Calculated properties

GaMnCs$_{2}$H$_{6}$ (P$\bar{3}$m1) / r2SCAN shifted to the HSE06 gap / onset of direct absorption at 1 per μm: 3.13 eV / calculated onset above band gap: 0.14 eV / onset of direct absorption at 10 per μm: 3.52 eV / direct absorption at 589 nm: 0.00 per μm / efficiency of an ideal solar cell 0.5 μm thick by direct absorption: 3.2 %
TcK$_{4}$O$_{5}$ (I4) / r²SCAN / field gradient Vzz (K): -3.46 ×10²¹ V/m² / field gradient's asymmetry (K): 0.58 / quadrupole coupling size (K): 5.05 MHz / highest NQR line (K): 2.66 MHz / field gradient Vzz (Tc): 34.1 ×10²¹ V/m² / field gradient's asymmetry (Tc): 0.00
Ba2NiRuO6 (Fm-3m) / r2SCAN+U / colour CIELAB (L*): 64 / colour CIELAB (a*): -2 / colour CIELAB (b*): -5 / colour CIELAB (C*): 5
GaBa$_{12}$Si$_{3}$S$_{20}$ (Pm) / r2SCAN+rVV10 / electrons per atom (filled shells, Ba 5p): 6.0 / band centre from the valence band top (filled shells, Ba 5p): -12.11 eV / electrons per atom (filled shells, Ga 4s): 0.9 / band centre from the valence band top (filled shells, Ga 4s): -8.07 eV / electrons per atom (filled shells, Ga 4p): 1.9 / electrons per atom (filled shells, Si 3p): 2.3
IrYB$_{4}$ (Pbam) / r²SCAN / nearest neighbours (B–B): 1.72 Å / nearest neighbours (Ir–B): 2.24 Å / nearest neighbours (Y–B): 2.63 Å
DyPr$_{2}$K$_{3}$Te$_{6}$ (C2/m) / r2SCAN+rVV10 / distance to the next valence band: 0.00 eV
TlVS$_{2}$O$_{8}$ (R$\bar{3}$) / r2SCAN+U / mean Bader charge (Tl): 0.89 e / mean Bader charge (V): 2.08 e / mean Bader charge (S): 4.10 e / mean Bader charge (O): -1.40 e
SnKRb$_{2}$Br$_{5}$ (Cmc2$_{1}$), 119Sn Mössbauer parameters / r2SCAN+rVV10 / isomer shift against CaSnO3 or SnO2 (Sn): 4.05 mm/s / quadrupole splitting (Sn): -0.49 mm/s / field gradient Vzz (Sn): 5.66 ×10²¹ V/m² / field gradient's asymmetry (Sn): 0.51